Simulation summary

amorphous SiO2 with 4.1 OH per nm², band of the Si-O stretch of OH bonded to Si (mixed with the motion of the slab's own bonds; bend of OH bonded to Si; one mode per cell) at the reacting site after the step O-H* + Si2Cl6 → O-Si(SiCl3)Cl2* + HCl (SiCl3 = trichlorosilyl), 1.5 nm² cell by r2SCAN+rVV10 (remark: one small patch, and a learned potential made the glass; the product may have lower forms) → mean bond length ⟨r⟩ of the stretching bonds 1.627 angstrom, longitudinal interatomic force constant (Cartesian IFC) of the bond 26.4 eV/Å²
Co(0001) (clean surface), reaction Ru(EtCp)(NC4H4) → Ru(EtCp)* + NC4H4* (Ru(EtCp)(NC4H4) = (ethylcyclopentadienyl)(pyrrolyl)ruthenium), 0.84 nm² surface unit cell, gas-phase pressure of 10 Pa by transition-state theory on optB88-vdW//r2SCAN+rVV10 (remark: r2SCAN+rVV10 missed its lab check on sticking probabilities; crowded by its periodic images; from a constrained structure, not a true saddle; the adsorbed molecule has a nearly broken bond; the product can fall back, so it assumes a further step that takes 1 s; with estimated vibrations) → log10 of the net rate per site in s⁻¹ at 150 °C, ignoring competing reactions -7.9, log10 of the net rate per site in s⁻¹ at 250 °C, ignoring competing reactions -6.3, log10 of the net rate per site in s⁻¹ at 350 °C, ignoring competing reactions -5.1, log10 of the net rate per site in s⁻¹ at 450 °C, ignoring competing reactions -4.3
layer of atomic oxygen adsorbed on the nitrogen-terminated (10-11) face of ε-TaN, 1.12 nm² surface supercell by r2SCAN+rVV10//rev-vdW-DF2 (remark: not checked against measurements; the surface itself rearranges; the thin slab's top layer has slid) → E_f per adsorbate at 12.5 nm⁻² (average, referenced to O2(g)) -3.65 eV
gaseous BCl2(NEt2), name: dichloro(diethylamino)borane by ωB97M-V//ωB97X-D3(BJ) (remark: not checked against measurements; the ion is at best metastable; a dipole-bound anion wouldn't show in this basis) → adiabatic electron affinity -0.76 eV
beta-Si3N4, interstitial platinum atom (Pt(i)), M_tot = 1 μ_B at q = +1, M_tot = 0 μ_B at q = 0 by HISS (remark: the carrier changes its orbital on the way; one vibration describes it poorly; from an extrapolated curve; such barriers missed their lab check, and real ones can be far lower) → classical hole capture barrier at charge 0 from the configuration coordinate diagram 0.58 eV
Pd(100) with one Pd atom 1.9 Å below the surface replaced by I by rev-vdW-DF2 → signed vertical distance of I above the clean slab's top atoms -1.39 angstrom, I off-centering distance 0.55 angstrom, distance between I and the closest Pd atom 2.64 angstrom, net charge on iodine (Bader partitioning) 0.45 e, Δr_max (host atoms) 0.25 angstrom
bond scission of adsorbed Al(CH3)I2 that gives Al(CH3)I* and I* on molybdenum (110) by optB88-vdW//rev-vdW-DF2 (remark: this method puts whole depositions too far uphill; a bond is so stretched that an adsorbate may be little more than its pieces; a pose with a barely broken bond is lower; an adsorbate has partly split) → reaction energy at infinite separation of the adsorbed species -0.19 eV
Ru(cyclo[C(C(CH3)2)CHCHC(CH3)CHCH])(chd) adsorbed on Ru(10-11), chd: 1,3-cyclohexadiene by optB88-vdW//rev-vdW-DF2 (remark: the same calculation in rev-vdW-DF2 missed its lab check) → reaction energy of formation from solid ruthenium, gaseous CH4 and gaseous H2 11.70 eV
amorphous In-Ga-Zn-O (In:Ga:Zn = 2:1:2), In atom (bonded to 6 O at 2.08 to 2.31 Å), melt-quench model no. 3, without defects by LAK on r2SCAN geometries (remark: such values missed their lab check, which had only other elements; a learned potential made the glass) → ¹¹⁵In quadrupolar coupling constant C_Q 119 MHz
gas-phase oxidative addition Ir(acac)(cod) + H2O → IrH(acac)(cod)(OH), acac: acetylacetonate, cod: 1,5-cyclooctadiene by PBE0-D3(BJ)//ωB97X-D3(BJ) (remark: the same calculation in ωB97M-V missed its lab check on activation energies) → 298 K activation enthalpy for the singlet channel measured from the separated-reactant asymptote 135.8 kJ mol⁻¹
cubic PtAg3 (space group Pm-3m), crystal structure from r2SCAN by LAK + Boltzmann transport with a constant mean free path (remark: not checked against measurements) → transverse orbital magnetoresistance Δρ/ρ at Bλ = 100 T nm (averaged over three axes) 1.4 %, transverse orbital magnetoresistance Δρ/ρ at Bλ = 1000 T nm (averaged over three axes) 23 %, relative resistivity change from orbital motion in a longitudinal magnetic field, averaged over three axes at Bℓ = 100 T nm 0.19 %, relative resistivity change from orbital motion in a longitudinal magnetic field, averaged over three axes at Bℓ = 1000 T nm 2.9 %
orthorhombic TiB (space group Pnma), crystal structure from r²SCAN, cell edges b, c, a in order of increasing length by DFT-PBEsol → average Fermi velocity 3.96 ×10⁵ m/s
gaseous LaCl2, name: lanthanum dichloride by ωB97X-D3(BJ) → stockholder (Hirshfeld) charge on La 0.64 e, q_Hirshfeld per Cl atom -0.32 e, Hirshfeld spin population on the La atom 0.97, integrated spin density on each Cl atom (Hirshfeld partitioning) 0.02
free-standing (110) film of 10 cation layers cut from zinc blende (F-43m) AlN, hkl for a 4.4 × 4.4 × 4.4 Å cell, 2×2 in-plane cell, +5 H2O per face per 54 Å² by one-shot HSE06 on r2SCAN+rVV10 orbitals and geometries (remark: this method missed its lab check; sensitive to the arrangement of H; the k-mesh can miss a band edge) → average bulk-referenced IP of the two surfaces 7.20 eV
Al(CH3)3Cl(ads) → Al(CH3)2Cl(ads) + CH3(ads) on mixed-terminated (Al/Rh) RhAl(110) by rev-vdW-DF2 (remark: this method puts whole depositions too far uphill; a pose with a barely broken bond is lower) → reaction energy at infinite separation of the adsorbed species -0.72 eV
gas-phase EI fragmentation pathway HfO(OH) + e⁻ → Hf(OH) + O⁺ + 2e⁻ by CCSD(T)//ωB97X-D3(BJ) (remark: not checked against measurements) → thermodynamic threshold (T = 0 K) 20.80 eV